Calculated properties

We ran GGA-PBEsol on HfGe₂Si₃N₈ (C2, #5) (biaxially strained by -3% in the (001) plane) and found that its E_strain is 25.19 meV atom⁻¹ and its mean in-plane stress (negative in compression) is -12.80 GPa. We ran GGA-PBE on C40 VSi₂ (uniaxial strain ∥ [11-20]: -4.5%) and found that its strain averaged over the two transverse directions is 0.704 %. When Ni₂SeO (P4/mmm, #123) (under an applied pressure of 2.5 GPa) is calculated with GGA-PBE, the mean density of states in a window of roughly ±0.2 eV centred on E_F is 0.809 states/eV per atom, the mean Fermi speed is 4.436 10⁵ m/s, the spin polarization P close to the Fermi level is -18.72 % and the largest atomic spin magnetic moment is 0.874 Bohr magnetons. When TaVO₅ (P2/m, #10) (under an applied pressure of 20 GPa) is calculated with r²SCAN+rVV10, the hole conductivity effective mass (directional harmonic mean) is 1.730 m₀. When KMgBO₃ (P6₃/mmc, #194) is calculated with PBE0@PBE, the calculated E_g^dir is 6.859 eV. When Sr₃BAsO₃ (P6₃/mmc, #194) is calculated with r²SCAN+D3(BJ)-ATM, the calculated E_g^dir is 2.605 eV. When Ir₃Ni₂Ge₂Si₃ (Cmmm, #65) is calculated with PBE+D3(BJ), the mean density of states in a window of roughly ±0.2 eV centred on E_F is 0.343 states/eV per atom. We ran GGA-PBEsol on PbGeO₄ (Pmn2₁, #31) (constrained to the SnGeO₄ lattice) and found that its avg. NN distance r_NN is 1.934 angstrom and its average Pb-site bond length (6 nearest neighbors) is 2.102 angstrom. We ran GGA-PBE on CrCdSTe (P3m1, #156) (uniaxial strain ∥ [1-100]: -0.5%) and found that its magnetic moment per atom is 0.9 Bohr magnetons per atom. We ran GGA-PBEsol on V₄Co₄N (Imm2, #44) and found that its a-axis length is 5.693 angstrom, its unit-cell edge length b is 6.304 angstrom, its unit-cell edge length c is 5.394 angstrom, its calculated density is 7.780 g/cc, its avg. NN distance r_NN is 2.009 angstrom and its shortest N–X distance (X in the first shell) is 1.839 angstrom. When Dy₁₁Fe₄Tl₄In₅ (Cmmm, #65) is calculated with GGA-PBE, the volume per atom is 24 Å3/atom. We ran r²SCAN on YbZrWO6 (P4mm) and found that its mean density of states in a window of roughly ±0.2 eV centred on E_F is 0.625 states/eV per atom.